one carbon atom adsorbed on a 1T-phase PtSe2 monolayer; r²SCAN+rVV10 (remark: this method missed its lab check on barriers; the adatom is metastable, as it's lower once it enters or rearranges the surface; it may sink or react before it hops; assumes that the spin changes freely along the path); adatom migration barrier for hopping in the most favourable direction: 1.678 eV
(111) face of TiN with NH filling all positions of the missing next nitrogen layer, surface N atom (bonded to 3 Ti, and to Ga of the adsorbate; level with the adsorbate-free surface's top heavy atom) beside the adsorbed product of the step N-H* + GaMe3 → N-GaMe2* + CH4, θ = 1.08 nm⁻²; r²SCAN on r²SCAN+rVV10 geometries (remark: an idealized termination; the product may have lower forms); ground-state Bader charge of N: -1.54 e; N Bader charge (core-hole state, incl. hole charge): -1.34 e
bare Mo(110), band of the umbrella of CH3 bonded to C (mixed with the C-C stretch of CH2 bonded to C and Ru; scissor of CH2 bonded to C and Ru; the lower in wavenumber of 2 such; one mode per cell) at the reacting site after the step Ru(dmbd)(CO)3 → Ru(dmbd)(CO)2* + CO* (dmbd = 2,3-dimethylbutadiene), 1.1 nm² cell; rev-vdW-DF2 (remark: such values missed their lab check in r2SCAN+rVV10; the product may have lower forms); ν̃_harm: 1321 cm-1
monoclinic Al7BN8 (Cm), Re_B center, alloy with ordered site occupancies; r2SCAN; QTAIM charge of the Re atom with the defect in the +4 charge state: 2.42 e; QTAIM charge of the Re atom with the defect in the +3 charge state: 2.21 e; QTAIM charge of the Re atom with the defect in the +2 charge state: 2.00 e; QTAIM charge of the Re atom with the defect in the +1 charge state: 1.67 e; QTAIM charge of the Re atom with the defect in the 0 charge state: 1.27 e; QTAIM charge of the Re atom with the defect in the -2 charge state: 0.37 e
hydroxylated anatase TiO2 (001) facet with 4.7 singly coordinated OH groups per nm², C atom (in C4H8O; bonded to 3 H and C) of reacted butanal (turned into C4H9O2 (with OH from the slab, on Ti)), θ = 0.78 nm⁻²; PBEsol ΔSCF on r²SCAN+rVV10 geometries (remark: the real surface's full reconstruction is left out; other products may be lower); BE(C 1s) relative to E_vac of the surface prior to adsorption (single-line experimental calibration): 289.95 eV
Mg_4/β-Si3N4(10-10) with surface NH2 and NH densities of 4.5 and 4.5 nm⁻², respectively, energetically preferred 3D or upright adsorption geometry; r²SCAN+rVV10; minimum Mg–Mg distance within the cluster: 2.93 Å; shortest distance to a surface N atom: 2.16 Å; total Bader charge of the cluster: 0.29 e; Hirshfeld net spin population N↑ − N↓ of the cluster: 0.0 Bohr magnetons; adhesion energy from a single-point free-cluster reference at the supported geometry (positive if bound): 1.83 eV
SiH3(NMe2) adsorbed on α-cristobalite SiO2(101) with 4.9 OCH3 per nm², molecular adsorption, coverage 0.61 nm⁻²; r²SCAN+rVV10 in VASP (remark: not checked against measurements; at best metastable, as a reacted form is lower in r2SCAN+rVV10); adsorption energy E_ads (negative = exothermic): -0.44 eV
oxygen vacancy with incorporated hydrogen near the interface between amorphous ZrO2 and the amorphous Al2O3 beneath it, distance from interface 1 into the amorphous ZrO2: 5.4 Å; r2SCAN (remark: one site in one model; the glass itself may hold the carrier; includes a wider rearrangement of the stack; its depth differs with its charge; the same calculation in HSE06 missed its lab check); defect level (+1/-1) above E_V of a-ZrO2: 3.56 eV
the gas-phase reaction MoO2(acac)2 + cyclo[NHSiH2NHSiH2] → MoO2(cyclo[NSiH2NHSiH2])(acac) + Hacac, second reactant: a molecular model of a silazane ring of two Si; surface modeled: silicon nitride; Hacac: acetylacetone (enol), acac: acetylacetonate; ωB97X-D3(BJ); d(Mo–N) of the new bond in the first product: 1.92 Å; Mayer's bond order for the new molybdenum-nitrogen bond in the first-listed product: 0.95; q_Mo (Hirshfeld, product 1): 0.95 e; length of the newly formed H–O bond in the second product: 1.01 Å; Mayer bond order of the new H-O bond in the second product: 0.86
Si(100)-(2×1), with one H on each dimer atom, after 3.4 exchanges per nm² of H for F, one impact of a neutral 25 eV Ar atom, incident along the normal, on a line that passes 1.44 Å from F 1.5 Å above the top and 1.75 Å from Si at the top, slab at 0 K; r²SCAN molecular dynamics (remark: not checked against measurements; one trajectory, not a mean); number of the slab's bonds left broken between the atoms that remain, after relaxing: 2; post-relaxation number of new bonds between the remaining slab atoms: 1
(Li, Hf) co-doped layered hexagonal GaN with 12.5% Li and 25% Hf on the cation sites, layers held flat, stress-free, Ga30Hf12Li6N48 SQS supercell, one configuration; r²SCAN+rVV10; volume/cation: 23.52 Å3; axial ratio: 1.328
AlAs (F-43m) with C on 1.56% of the Al sites (3.4×10²⁰ cm⁻³), periodic array of neutral dopants, at the undoped r2SCAN lattice, no spin-orbit coupling; LAK on r²SCAN geometries (remark: not checked against measurements); calculated VBM-referenced mean energy of the in-gap impurity band (IB) for majority spin: 1.29 eV; calculated E_min − E_VBM for the majority-spin impurity band in the gap: 1.01 eV; calculated height of the majority-spin in-gap dopant band top above the VB edge: 1.37 eV; electron filling of the in-gap majority-spin dopant band: 97 %; C character of the majority-spin in-gap impurity band: 23 %; contribution of the atoms neighboring C to the majority-spin in-gap impurity band: 42 %
one iridium atom adsorbed on a 1T-phase HfS2 monolayer; r²SCAN+rVV10; d(ad–S), shortest, most stable site: 2.28 Å; adatom height at the lowest-energy site, relative to the outermost atom of the clean surface: 0.51 Å; Bader charge at the preferred adsorption site: -0.11 e; size of the adatom's Hirshfeld spin moment at its lowest-energy binding site: 0.60 Bohr magnetons
diethylzinc on bare GaP(110), molecular adsorption, coverage 0.80 nm⁻²; r²SCAN+rVV10 (remark: this method missed its lab check; at best metastable, as a reacted form is lower in r2SCAN+rVV10); adsorption energy E_ads (negative = exothermic): -1.16 eV
aqueous Si-N scission with HF2⁻ as the etching species (SiF3-NHBH2 cluster for SiBN), explicit solvation by 3 further H2O, 1 mol dm⁻³ etchant, by an associative mechanism; LC-ωPBE-D3(BJ)/SMD//B3LYP-D4 (remark: this method missed its lab check; the change with temperature is unreliable; ωB97M-V's Si-N barriers are far below those from measured etch rates); log₁₀(k_TST/s⁻¹) per bond (80 °C, [etchant] = 1 M): 6.1
Si0.5Ge0.5(100), with OH on each dimer's Si and H on its Ge, on alternate sides of the row, surface Ge atom (bonded to H, Si and Ge, and to Mo of the adsorbate; 1.4 Å below the adsorbate-free surface's top heavy atom) beside reacted MoF6 (split into F5Mo (on Ge) and F (on Si)), coverage 0.82 per nm²; HSE06 ΔSCF on r²SCAN+rVV10 geometries (remark: its lab check passed, but had no case like this; one random arrangement of the alloy; a 3p hole stands in for the 3d one; other products may be lower; less sure, as electrons probably drifted into a level that the hole pulls down); BE(Ge 3d5/2) relative to E_vac of the surface prior to adsorption (single-line experimental calibration): 33.74 eV; Ge 3d5/2 core-level shift with respect to the substrate line: 0.32 eV
SiC (P63mc), wurtzite structure, in tension along [2-1-10], other stresses relaxed; r2SCAN; smallest Christoffel matrix eigenvalue ρv² over all directions at 22.5% tensile strain: 43.0 GPa
vapor-phase oxidative addition (OA) step RuCl4 + HCl → RuHCl5; PBE0-D3(BJ) on a saddle from the learned potential OrbMol-v2 (remark: not checked against measurements; DFT didn't confirm this saddle; a ground state's spin is unsure); transition-state electronic energy relative to the separated reactants, triplet path: 175.9 kJ mol⁻¹
α-gallium nitride, Cd_Ga–B_Ga complex, charge 0, spin 1/2, about C1 symmetry, nucleus: Ga with 4 N at 1.93 to 2.03 Å, 2.03 Å from the atom with the most spin; HSE06 (remark: the isotropic part lacks core polarization); A_iso(⁶⁹Ga): -88.8 MHz; dipolar hyperfine coupling T(⁶⁹Ga) (A∥ = A_iso + 2T): 0.97 MHz
Si-C bond-breaking step in wet etching of low-k OSG (modeled by the Si(OH)2F-CH3 cluster) by HF plus H3O⁺ in water, with 3 extra waters treated explicitly, 1 mol L⁻¹ preassembled etchant, via an associative path other than the lowest path identified; ωB97M-V/C-PCM//B3LYP-D4 (remark: this method missed its lab check); ΔG‡ at 25 °C (maximum rise in G from the reactants or any prior minimum): 159.2 kJ mol⁻¹
Mg substituting for Al at the Σ3 (111)[1-10] symmetric tilt grain boundary in CsCl-type IrAl, one solute atom per 0.62 nm²; PBEsol (remark: not checked against measurements); minimum segregation energy over all sites, relative to a substitutional site in bulk IrAl (negative if bound): -0.11 eV
monoclinic zirconia (P21/c), Nb_Zr–Ge_Zr complex, charge -2, spin 1/2, about C1 symmetry, nucleus: O with 1 Ge at 2.02 Å, 1 Zr at 2.05 Å and 1 Nb at 2.06 Å, 2.06 Å from the atom with the most spin; PBEsol on HSE06 geometries; isotropic hyperfine parameter a for ¹⁷O: 4.56 MHz; axial component of the ¹⁷O hyperfine tensor, (A∥ − A_iso)/2: -3.18 MHz; oxygen-17 quadrupole coupling constant (QCC): 1.97 MHz; local spin population from Voronoi analysis: 0.035 electrons
bixbyite In2O3 (Ia-3), interstitial F, net spin 2 μB at charge +1 and 1 μB at charge 0; HSE06 (remark: the same atoms are lower as another defect; from an extrapolated curve; such values missed their lab check); Franck–Condon energy E_FC in final charge state +1, from the ground-state geometry of initial charge state 0: 0.62 eV; Huang–Rhys factor in charge state +1, starting from the geometry of charge state 0: 21
diamond-cubic germanium, W_Ge center, at the measured lattice, charge -1, spin 1/2, about D2d symmetry, nucleus: Ge with 4 Ge at 2.45 Å, 6.17 Å from the atom with the most spin, mean of 4 alike; PBEsol on HSE06 geometries; local spin population from Voronoi analysis: 0.005 electrons